DFT results

ωB97M-V//ωB97X-D3(BJ) gives the gas-phase dissociative electron attachment e⁻ + GaMe2(CH2tBu) → GaMe(CH2tBu)⁻ + CH3 (remark: not checked against measurements) a thermochemical onset at 0 K of 2.13 eV.
DFT-LDA predicts that In-doped wurtzite AlN with In on 33.3% of cation sites ((0001) film, +2% biaxial strain, one Al32In16N48 SQS) (remark: not checked against measurements) has an ε11^S (static, ⊥ c) of 9.86 and a static k value along c at fixed strain of 11.28.
r2SCAN meta-GGA gives defect complex of Sn_Ga and F near the interface of amorphous Al2O3 on amorphous InGaZnO4 (2.5 Å into the a-InGaZnO4 from interface 1) (remark: one site in one model; includes a wider rearrangement of the stack; not checked against measurements) an E_reaction (passivation, F2 reservoir) at EF = E_midgap of amorphous InGaZnO4, negative for exothermic of -2.49 eV and a ΔE of the reaction defect + HF → passivated defect + 1/2 H2 at EF = midgap of amorphous InGaZnO4 (ΔE < 0 exothermic) of 0.32 eV.
HSE06 ΔSCF on r2SCAN+rVV10 geometries predicts that a Si atom (in SiH3; bonded to 3 H, and to O of the surface) of reacted SiH4 (split into SiH3 (on O) and H (on Hf)) on bare monoclinic HfO2(-111) (coverage 0.76 per nm²) (remark: its lab check passed, but had no case like this; other products may be lower) has a Si 2p3/2 core-level binding energy (CLBE, from the surface's pre-adsorption vacuum level, aligned to one measured peak) of 105.88 eV.
ωB97M-V//ωB97X-D3(BJ) predicts that the gas-phase dissociative electron attachment e⁻ + TiCpH3 → TiH3⁻ + Cp (remark: not checked against measurements; unsure, as CCSD(T) disagrees) has a thermochemical onset at 0 K of 2.59 eV.
rev-vdW-DF2 predicts that the band of the bend of GeH bonded to Ge and two Si (2 modes per cell) at the reacting site after the step Si-H* + Hf(NMe2)4 → Si-Hf(NMe2)3* + HNMe2 on hydrogen-terminated Si0.5Ge0.5(100) (2×1 reconstruction, one hydrogen atom at each end of every dimer) (supercell cross-section 1.2 nm²) (remark: one random arrangement of the alloy; the product may have lower forms) has an intensity-weighted mean harmonic frequency of 529 cm⁻¹.
HSE06-D3(BJ)//r2SCAN+rVV10 predicts that the reaction SiH4(g) + H* → SiH3* + H2(g) (exchange with a surface group; the molecule's Si atom gives one of its own H atoms to the leaving group, and takes the surface's) at a surface Si atom on H-terminated Si(001)-(2×1) under +3.0% in-plane strain (periodic surface cell, 2.51 nm²) (remark: not checked against measurements) has an Ea from the adsorbed state of 2.33 eV, an apparent barrier referenced to separated reactants of 2.02 eV, an Eb,rev referenced to the adsorbed products of 2.31 eV and a maximum uphill energy along the full pathway through desorption, from any state to any later one of 2.33 eV.
rev-vdW-DF2 gives the HfSi(210) surface reaction SiHCl3* → SiCl3* + H* (Si-terminated slab, cell edges b < c < a) (remark: this method missed its lab check; it probably has a faster way to split) a forward barrier Ea,fwd, referenced to the adsorbed reactant of 0.01 eV and an Ea,app (from the gas-phase reactant) of -1.71 eV.
r2SCAN meta-GGA predicts that monoclinic (P21/c) HfO2 with Sr on 3.12% of the cation sites and compensating vacancies on 1.56% of the O sites (clamped to the polar phase's (111) plane at -2% biaxial strain, in its own lowest orientation, one quasi-random Hf31SrO63 cell) (remark: not checked against measurements; the monoclinic phase is strongly distorted) has a calculated Eg (counting any defect levels) of 4.47 eV.
B2GP-PLYP-D3(BJ)//ωB97X-D3(BJ) gives the gas-phase ion-pair formation e⁻ + W(CO)5(N2) → W(CO)5⁻ + N2⁺ + e⁻ (remark: not checked against measurements) a thermochemical onset at 0 K of 14.53 eV.
DFT (PBEsol) predicts that tetragonal intermetallic PdGa5 [I4/mcm, #140] (r2SCAN-optimized geometry) has a ballistic conductance per unit area across the (001) plane of 0.586 ×10¹⁵ S/m², a ballistic conductance per unit area across the (100) plane of 0.323 ×10¹⁵ S/m², a ballistic conductance per unit area across the (110) plane of 0.315 ×10¹⁵ S/m², a ballistic conductance per unit area across the (101) plane of 0.433 ×10¹⁵ S/m² and a ballistic conductance per unit area across the (111) plane of 0.399 ×10¹⁵ S/m².
HSE06 hybrid DFT gives vanadium on W's site beside C on S's site in free-standing monolayer 2H-WS2 (remark: such sites, shapes and spins missed their lab check) a Bader charge on V (q = -1) of 1.48 e, a separation between the C atom and its closest neighbour, V, for q = -1 of 1.93 Å, a Bader charge on C (q = -1) of -0.97 e, a total spin moment, charge state -2 of 1 μB, a separation between the V atom and its closest neighbour, C, for q = -2 of 1.97 Å and a Bader charge on V (q = -2) of 1.49 e.
harmonic transition-state theory on r2SCAN+rVV10//rev-vdW-DF2 gives CH2OH* dissociation into CH2* and OH* on Rh(111) (remark: the same calculation in rev-vdW-DF2 missed its lab check on barriers; the slab's lower magnetic state isn't used) a log10 of the forward rate constant in s⁻¹ at 200 °C of 4.0, a log10 of the forward rate constant in s⁻¹ at 300 °C of 5.6, a log10 of the forward rate constant in s⁻¹ at 400 °C of 6.8 and a log₁₀(k_−1/s⁻¹), reverse step, per site with θ = 1 for each reacting adsorbate, T = 300 °C of 0.4.
DFT (PBEsol) predicts that the asymmetric tilt boundary between (0 1 -1) and (-4 5 -1) planes of two fcc Cu grains rotated by 49.1° about [111] (remark: not checked against measurements) has a grain boundary energy of 1 J m⁻².
ωB97M-V//ωB97X-D3(BJ) gives the gas-phase dissociative ionization e⁻ + Ru(CO)3(PMe3) → Ru(CO)2(PMe3)⁺ + CO + 2 e⁻ (remark: not checked against measurements; far from the other functionals) a thermochemical onset at 0 K of 7.83 eV.
G0W0 from r2SCAN + r2SCAN relaxation energies predicts that H_O in zircon (ZrSiO4) (remark: the carriers may be the host's own; the host's gap may be too narrow; the carriers probably lie mostly on the host's atoms; not converged with the cell's size; not checked against measurements) has a charge-state transition level (+1/-1) referenced to the VBM of 5.80 eV.
ωB97X-D3(BJ) gives gaseous Ni(MeCp)F⁻ (doublet, anion of: fluoro(methylcyclopentadienyl)nickel) a minimum center–ligand bond length r(Ni–C) of 2.041 Å, a longest centre–ligand distance r_max(Ni–C) of 2.669 Å, a R_Ni–F of 1.843 Å and a F-Ni-MeCp angle of 158 degrees.
PBE0-D3(BJ)//ωB97X-D3(BJ) gives the gas-phase dissociation PCl2(NHtBu) → PCl(NHtBu) + Cl (remark: not checked against measurements) a bond dissociation energy D_0 of 3.44 eV.
optB88-vdW//r2SCAN+rVV10 gives the reaction C4H10N* → C4H9N + H* at a full inhibitor layer of butylamine (bound by BuNH2 → C4H10N* + ½ H2; 6.1 per nm²) on bare W(110) (1.48 nm² cell) (remark: r2SCAN+rVV10 missed its lab check on layers' densities and losses) an Ea of 1.10 eV, a heat of reaction at the DFT energy level (ΔE), to adsorbed products of 0.53 eV, a reaction energy with products at infinite separation of 1.79 eV and a gaseous product desorption energy of 1.26 eV.
HSE06 hybrid DFT predicts that substitutional F at the O site in amorphous InGaZnO4 quenched at 3 K/ps (in place of an O atom that was bonded to Ga at 1.84 and 1.86 Å and In at 2.20 Å, Fermi level at the bottom of the conduction band, with 1/2 F2 and 1/2 O2 as references) (remark: a learned potential made the glass; not checked against measurements; one site in one model) has an E_f (q = +1) of 0.12 eV and an E_f (q = -1) of 1.31 eV.
RPBE//rev-vdW-DF2 predicts that the reaction CCH2CHCCCH2CHC* + O* → CCHCH2CCCHCHC* + OH* on Ir(111) (remark: not checked against measurements) has a reaction energy for separately adsorbed reactants and products of -0.05 eV.
HSE06 hybrid DFT gives a V_Zn-Cu_Zn pair in wurtzite ZnO (charge 0, spin 3/2, about C1 symmetry, nucleus: Zn with 4 O at 1.94 to 2.01 Å, 3.18 Å from the atom with the most spin) (remark: sensitive to the k-mesh; the isotropic part lacks core polarization) an a_iso(⁶⁷Zn) of -6.25 MHz and a ⁶⁷Zn dipolar hyperfine coupling T (A∥ = a_iso + 2T) of 0.81 MHz.
ωB97M-V//ωB97X-D3(BJ) predicts that the dissociation of CF3OCH3⁺ into CF3O and CH3⁺ in the gas phase (parent molecule: methyl trifluoromethyl ether) (remark: not checked against measurements) has a 0 K dissociation energy of 2.51 eV.
transition-state theory on ωB97M-V//r2SCAN+rVV10 gives the etch step (*NH)(*O)2SiF + HF(g) + H2O(g) → (*O)2SiF2···*NH2 + H2O(g) (HF adding across the Si-N back bond, with H2O as the proton's relay; NH in place of one of the site's O neighbours) on α-cristobalite SiO2(101) with 4.9 single silanols per nm² (1.63 nm² cell) (remark: r2SCAN+rVV10 missed its lab check on barriers) a log10 of the first-order rate constant in s⁻¹ for reaction of the adsorbed reactant at 25 °C of -4.2, a log10 of the first-order rate constant in s⁻¹ for reaction of the adsorbed reactant at 250 °C of 2.5 and a log10 of the first-order rate constant in s⁻¹ for reaction of the adsorbed reactant at 600 °C of 6.0.
r2SCAN with HSE06 band edges gives Pd_i in wurtzite AlN (remark: a lower state may be missing; less sure for a partly filled d or f shell; a charge may not be stable; an unsure finite-size correction; the host's gap may be too narrow) a charge-state transition level (+4/+3) referenced to the VBM of 0.07 eV and a charge-state transition level (+4/+3) under the CBM of 5.53 eV.
rev-vdW-DF2 gives atomic Cl adsorbed on Ru(0001), with a full layer of H in fcc hollows (coverage 0.99 per nm²) a min. d(Cl–Ru), adsorbate Cl to surface Ru of 2.52 Å.
RPBE gives two layers of pseudomorphic Ni on Co(0001) (remark: the added element's arrangement is assumed) a mean d-band energy of surface-layer Ni relative to the Fermi energy of -1.35 eV.
PBEsol + Landauer transport gives B at the Σ3(110) twist GB in bcc Mo (interstitial solute, areal density 1.19 nm⁻²) (remark: the same calculation in r2SCAN missed its lab check on pure metals' clean boundaries; may not be converged) a solute-induced increase in specific grain boundary resistance of 0.016 fΩ m², a specific resistance of 0.757 fΩ m², a mean electron reflectivity of 47.5 % and a Landauer conductance per unit area of 0.6279 ×10¹⁵ S/m².
LAK on r2SCAN geometries gives a Zn atom (neighbours O at 1.91 and 1.94 Å; H at 1.67 and 1.70 Å; nearest metal Zn at 2.79 Å; 1.67 Å from the defect) at an O vacancy holding two H (charge +1; as two H on metals; the missing O was bonded to 4 Zn; nearest metals Zn at 1.7 Å, Zn at 2.0 Å, Zn at 2.5 Å, Zn at 3.2 Å and Zn at 3.5 Å) in amorphous In-Zn mixed oxide with a molar In-to-Zn ratio of 1:3 (remark: a learned potential made the glass; the structure isn't a minimum in HSE06; the isotropic part lacks core polarization; this form is never the stable one in HSE06) a zinc-67 isotropic hyperfine constant of -4.9 MHz, a smallest-magnitude ⁶⁷Zn A-tensor principal component of 11.4 MHz, a ⁶⁷Zn hyperfine principal value (intermediate in magnitude) of -11.7 MHz and a principal value of A(⁶⁷Zn) with the largest magnitude of -14.5 MHz.
transition-state theory on ωB97M-V//r2SCAN+rVV10 gives the reaction N-H* + Ru(EtCp)(NC4H4) → N-Ru(EtCp)* + pyrrole (Ru(EtCp)(NC4H4) = (ethylcyclopentadienyl)(pyrrolyl)ruthenium) on amorphous Si3N4 with 4.3 NH2 and 4.3 NH per nm² (1.16 nm² cell, gas at 10 Pa) (remark: not checked against measurements; its edge-sharing tetrahedra may be unusually reactive; one patch of a glass that a learned potential made; the slab has a lower form) an Ea for desorption of the gaseous product (Arrhenius, 250 °C) of 1.13 eV and a decadic logarithm of the rate constant for release of the gaseous product from the surface in s⁻¹ at 250 °C of 7.8.
r2SCAN meta-GGA gives an O atom (bonded to 1 Ga and 2 Zn; 2.86 Å from the defect) at an O vacancy holding one H (charge +1; as H on metal; the missing O was bonded to 1 Ga and 2 Zn; nearest metals Ga at 1.9 Å, Zn at 2.0 Å, Zn at 2.6 Å, Zn at 2.8 Å and Zn at 2.9 Å) in amorphous Ga-Zn mixed oxide with a molar Ga-to-Zn ratio of 1:5 (remark: such values missed their lab check; a learned potential made the glass; includes a lasting rearrangement of the glass) a ¹⁷O quadrupolar coupling constant C_Q of 3.68 MHz and a η (EFG) of 0.61.
HSE06 hybrid DFT gives (La,Ti):ZrO2, tetragonal P42/nmc, 6.25% La plus 3.12% Ti cation-site substitution with compensating vacancies on 1.56% of O sites (0 GPa, Zr29La2TiO63 quasirandom supercell, single configuration) (remark: not checked against measurements; the tetragonal cell is distorted, and is tetragonal only on average) a calculated Eg (counting any defect levels) of 5.36 eV.